DFT results

[DFT-r2SCAN] BaLaNb₂O₆ (space group Fm3̄m): majority-minus-minority spin polarisation of the current = 0.0 %, ħω_p (minimum over directions) = 4.01 eV, maximum directional plasma frequency ω_p,max = 4.01 eV, ρλ figure of merit = 17.6 10⁻¹⁶ Ω m², product of bulk resistivity and mean free path along the most favourable axis = 17.6 10⁻¹⁶ Ω m², ρλ figure of merit along the least favorable axis = 17.6 10⁻¹⁶ Ω m²
[DFT-r2SCAN] TaRe2 (space group P-3m1): majority-minus-minority spin polarisation of the current = 0.0 %, ħω_p (minimum over directions) = 7.62 eV, maximum directional plasma frequency ω_p,max = 8.23 eV, average ρλ product = 6.1 10⁻¹⁶ Ω m², product of bulk resistivity and mean free path along the most favourable axis = 5.8 10⁻¹⁶ Ω m², ρλ figure of merit along the least favorable axis = 6.9 10⁻¹⁶ Ω m²
[DFT-r2SCAN] BaAg2CuTe3 (space group C2/m): majority-minus-minority spin polarisation of the current = 0.0 %, ħω_p (minimum over directions) = 0.25 eV, maximum directional plasma frequency ω_p,max = 4.14 eV, ρλ figure of merit = 58.2 10⁻¹⁶ Ω m², product of bulk resistivity and mean free path along the most favourable axis = 38.1 10⁻¹⁶ Ω m², Fermi velocity v_F = 12.84 10⁵ m/s
[DFT-r2SCAN] BaPd2BiSb (space group P4/nmm): majority-minus-minority spin polarisation of the current = 0.0 %, ħω_p (minimum over directions) = 1.73 eV, maximum directional plasma frequency ω_p,max = 4.57 eV, ρλ figure of merit = 19.0 10⁻¹⁶ Ω m², product of bulk resistivity and mean free path along the most favourable axis = 13.8 10⁻¹⁶ Ω m², ρλ figure of merit along the least favorable axis = 77.8 10⁻¹⁶ Ω m²
[r²SCAN+rVV10] NiBi6Br (space group C2/m): majority-minus-minority spin polarisation of the current = 0.0 %, r.m.s. velocity on the Fermi surface = 5.09 10⁵ m/s, ħω_p (minimum over directions) = 1.20 eV, ρλ figure of merit = 45.6 10⁻¹⁶ Ω m², product of bulk resistivity and mean free path along the most favourable axis = 19.2 10⁻¹⁶ Ω m², ρλ figure of merit along the least favorable axis = 160.2 10⁻¹⁶ Ω m²
[DFT-r2SCAN] ThPd₂ (space group Cmcm): majority-minus-minority spin polarisation of the current = 0.0 %
[DFT-r2SCAN] VGeSb (space group P4/nmm): majority-minus-minority spin polarisation of the current = 0.0 %, ħω_p (minimum over directions) = 1.54 eV, maximum directional plasma frequency ω_p,max = 1.80 eV, ρλ figure of merit = 54.0 10⁻¹⁶ Ω m², product of bulk resistivity and mean free path along the most favourable axis = 46.2 10⁻¹⁶ Ω m², ρλ figure of merit along the least favorable axis = 81.8 10⁻¹⁶ Ω m²
[r²SCAN+rVV10] CdGa₆Al (space group Pm): majority-minus-minority spin polarisation of the current = 0.0 %, r.m.s. velocity on the Fermi surface = 8.43 10⁵ m/s, ħω_p (minimum over directions) = 2.67 eV, ρλ figure of merit = 20.9 10⁻¹⁶ Ω m², product of bulk resistivity and mean free path along the most favourable axis = 11.0 10⁻¹⁶ Ω m², ρλ figure of merit along the least favorable axis = 49.8 10⁻¹⁶ Ω m²
[DFT-r2SCAN] Zr₂TiTe (space group I4̄): majority-minus-minority spin polarisation of the current = 0.0 %, ħω_p (minimum over directions) = 1.15 eV, maximum directional plasma frequency ω_p,max = 1.57 eV, ρλ figure of merit = 39.0 10⁻¹⁶ Ω m², product of bulk resistivity and mean free path along the most favourable axis = 33.6 10⁻¹⁶ Ω m², ρλ figure of merit along the least favorable axis = 57.6 10⁻¹⁶ Ω m²
[DFT-r2SCAN] eta-Hf3N2 (space group R-3m): majority-minus-minority spin polarisation of the current = 0.0 %
[DFT-r2SCAN] KAg₆BiO₈ (space group Pm3̄): majority-minus-minority spin polarisation of the current = 0.0 %, ħω_p (minimum over directions) = 2.81 eV, maximum directional plasma frequency ω_p,max = 2.81 eV, ρλ figure of merit = 20.7 10⁻¹⁶ Ω m², product of bulk resistivity and mean free path along the most favourable axis = 20.7 10⁻¹⁶ Ω m², ρλ figure of merit along the least favorable axis = 20.7 10⁻¹⁶ Ω m²
[r²SCAN+rVV10] Na₂CoTe₂F (space group P3̄m1): majority-minus-minority spin polarisation of the current = 0.0 %, r.m.s. velocity on the Fermi surface = 2.15 10⁵ m/s, ħω_p (minimum over directions) = 0.02 eV, ρλ figure of merit = 96.1 10⁻¹⁶ Ω m², product of bulk resistivity and mean free path along the most favourable axis = 64.1 10⁻¹⁶ Ω m², maximum directional plasma frequency ω_p,max = 1.33 eV
[DFT-r2SCAN] SnSiP (space group P3̄m1): majority-minus-minority spin polarisation of the current = 0.0 %, ħω_p (minimum over directions) = 1.23 eV, maximum directional plasma frequency ω_p,max = 5.66 eV, ρλ figure of merit = 20.2 10⁻¹⁶ Ω m², product of bulk resistivity and mean free path along the most favourable axis = 14.3 10⁻¹⁶ Ω m², ρλ figure of merit along the least favorable axis = 116.6 10⁻¹⁶ Ω m²
[DFT-r2SCAN] NbPt₂ (space group Immm): majority-minus-minority spin polarisation of the current = 0.0 %, ħω_p (minimum over directions) = 3.78 eV, maximum directional plasma frequency ω_p,max = 8.42 eV, ρλ figure of merit = 8.7 10⁻¹⁶ Ω m², product of bulk resistivity and mean free path along the most favourable axis = 5.0 10⁻¹⁶ Ω m², ρλ figure of merit along the least favorable axis = 23.8 10⁻¹⁶ Ω m²
[r²SCAN+rVV10] 1T-tantalum ditelluride (space group P3̄m1): majority-minus-minority spin polarisation of the current = 0.0 %, r.m.s. velocity on the Fermi surface = 5.33 10⁵ m/s, ħω_p (minimum over directions) = 2.50 eV, ρλ figure of merit = 16.6 10⁻¹⁶ Ω m², product of bulk resistivity and mean free path along the most favourable axis = 13.0 10⁻¹⁶ Ω m², ρλ figure of merit along the least favorable axis = 36.0 10⁻¹⁶ Ω m²
[DFT-r2SCAN] LaPdP (space group P6₃/mmc): majority-minus-minority spin polarisation of the current = 0.0 %